First-principles data

When YIn2GaS6 (C2/c, no. 15) is calculated with r2SCAN with spin–orbit coupling, the VB spin splitting is 0.00 meV, the α (VB spin splitting) is 0.00 eV Å, the spin splitting Δ_CB is 0.00 meV and the conduction band spin splitting parameter α_c is 0.00 eV Å. We ran r2SCAN with spin–orbit coupling on ordered Sn0.75Ge0.25Br2 (R-3m, no. 166) and found that its VB spin splitting is 0.00 meV, its α (VB spin splitting) is 0.00 eV Å, its spin splitting Δ_CB is 0.00 meV and its conduction band spin splitting parameter α_c is 0.00 eV Å. We ran r2SCAN with spin–orbit coupling on C10H22Cl2N2O4 (P-1) and found that its VB spin splitting is 0.00 meV, its α (VB spin splitting) is 0.00 eV Å, its spin splitting Δ_CB is 0.00 meV and its conduction band spin splitting parameter α_c is 0.00 eV Å. When SrAg2SiSe3S (P1, no. 1) is calculated with r2SCAN with spin–orbit coupling, the VB spin splitting is 0.00 meV, the spin splitting Δ_CB is 0.00 meV and the conduction band spin splitting parameter α_c is 0.08 eV Å. We ran r2SCAN with spin–orbit coupling on Na2Co(AsO4)(CO3) (P2_1/m, no. 11) and found that its VB spin splitting is 0.00 meV, its α (VB spin splitting) is 0.00 eV Å, its spin splitting Δ_CB is 0.00 meV and its conduction band spin splitting parameter α_c is 0.00 eV Å. When C16H12N2S (P-1, no. 2) is calculated with r2SCAN with spin–orbit coupling, the VB spin splitting is 0.00 meV, the α (VB spin splitting) is 0.00 eV Å, the spin splitting Δ_CB is 0.00 meV and the conduction band spin splitting parameter α_c is 0.00 eV Å. When Cs2K3CuAs2 (P6_3/mmc, no. 194) is calculated with r2SCAN with spin–orbit coupling, the VB spin splitting is 0.00 meV, the α (VB spin splitting) is 0.00 eV Å, the spin splitting Δ_CB is 0.00 meV and the conduction band spin splitting parameter α_c is 0.00 eV Å. When BiTaO4 (I4_1/a, no. 88) is calculated with r2SCAN with spin–orbit coupling, the VB spin splitting is 0.00 meV, the α (VB spin splitting) is 0.00 eV Å, the spin splitting Δ_CB is 0.00 meV and the conduction band spin splitting parameter α_c is 0.00 eV Å. When Rb2SrSnO4 (I-4, no. 82) is calculated with r2SCAN with spin–orbit coupling, the VB spin splitting is 14 meV and the spin splitting Δ_CB is 0.00 meV. When Rb5CuCl6 (C2/m, no. 12) is calculated with r2SCAN with spin–orbit coupling, the VB spin splitting is 0.00 meV, the α (VB spin splitting) is 0.00 eV Å, the spin splitting Δ_CB is 0.00 meV and the conduction band spin splitting parameter α_c is 0.00 eV Å. We ran r2SCAN with spin–orbit coupling on InPaI6 (C2/m, no. 12) and found that its VB spin splitting is 0.00 meV, its α (VB spin splitting) is 0.00 eV Å, its spin splitting Δ_CB is 0.00 meV and its conduction band spin splitting parameter α_c is 0.00 eV Å. When BaSrH2Se (Cmcm) is calculated with r2SCAN with spin–orbit coupling, the VB spin splitting is 0.00 meV, the α (VB spin splitting) is 0.00 eV Å, the spin splitting Δ_CB is 0.00 meV and the conduction band spin splitting parameter α_c is 0.00 eV Å. When Tl2TeBr6 (P4/mnc, no. 128) is calculated with r2SCAN with spin–orbit coupling, the VB spin splitting is 0.00 meV, the α (VB spin splitting) is 0.00 eV Å, the spin splitting Δ_CB is 0.00 meV and the conduction band spin splitting parameter α_c is 0.00 eV Å. We ran r2SCAN with spin–orbit coupling on rock-salt PbSe (Fm-3m, no. 225) and found that its VB spin splitting is 0.00 meV, its α (VB spin splitting) is 0.00 eV Å, its spin splitting Δ_CB is 0.00 meV and its conduction band spin splitting parameter α_c is 0.00 eV Å. We ran r2SCAN with spin–orbit coupling on RbNaPbO3 (C2/c, no. 15) and found that its VB spin splitting is 0.00 meV, its α (VB spin splitting) is 0.00 eV Å, its spin splitting Δ_CB is 0.00 meV and its conduction band spin splitting parameter α_c is 0.00 eV Å. We ran r2SCAN with spin–orbit coupling on Tl2Cu2HfS4 (C2/m, no. 12) and found that its VB spin splitting is 0.00 meV, its α (VB spin splitting) is 0.00 eV Å, its spin splitting Δ_CB is 0.00 meV and its conduction band spin splitting parameter α_c is 0.00 eV Å. When CsNaAg2Se2 (P-3m1, no. 164) is calculated with r2SCAN with spin–orbit coupling, the VB spin splitting is 0.00 meV, the α (VB spin splitting) is 0.00 eV Å, the spin splitting Δ_CB is 0.00 meV and the conduction band spin splitting parameter α_c is 0.00 eV Å. When Cs3Au3As2 (R-3m, no. 166) is calculated with r2SCAN with spin–orbit coupling, the VB spin splitting is 0.00 meV, the α (VB spin splitting) is 0.00 eV Å, the spin splitting Δ_CB is 0.00 meV and the conduction band spin splitting parameter α_c is 0.00 eV Å. When TlPbF3 (R3c, no. 161) is calculated with r2SCAN with spin–orbit coupling, the VB spin splitting is 17 meV, the α (VB spin splitting) is 0.20 eV Å, the spin splitting Δ_CB is 170 meV and the conduction band spin splitting parameter α_c is 0.93 eV Å. When RaZrV2O8 (P-3m1, no. 164) is calculated with r2SCAN with spin–orbit coupling, the VB spin splitting is 0.00 meV, the α (VB spin splitting) is 0.00 eV Å, the spin splitting Δ_CB is 0.00 meV and the conduction band spin splitting parameter α_c is 0.00 eV Å. When CsIrS2 (R-3m, no. 166) is calculated with r2SCAN with spin–orbit coupling, the VB spin splitting is 0.00 meV, the α (VB spin splitting) is 0.00 eV Å, the spin splitting Δ_CB is 0.00 meV and the conduction band spin splitting parameter α_c is 0.00 eV Å. When SrMg3GeN4 (I4_1/a, no. 88) is calculated with r2SCAN with spin–orbit coupling, the VB spin splitting is 0.00 meV, the α (VB spin splitting) is 0.00 eV Å, the spin splitting Δ_CB is 0.00 meV and the conduction band spin splitting parameter α_c is 0.00 eV Å. We ran r2SCAN with spin–orbit coupling on ZnVO3F (P2_1/m, no. 11) and found that its VB spin splitting is 0.00 meV, its α (VB spin splitting) is 0.00 eV Å, its spin splitting Δ_CB is 0.00 meV and its conduction band spin splitting parameter α_c is 0.00 eV Å. We ran r2SCAN with spin–orbit coupling on YScTeO6 (P-31c, no. 163) and found that its VB spin splitting is 0.00 meV, its α (VB spin splitting) is 0.00 eV Å, its spin splitting Δ_CB is 0.00 meV and its conduction band spin splitting parameter α_c is 0.00 eV Å.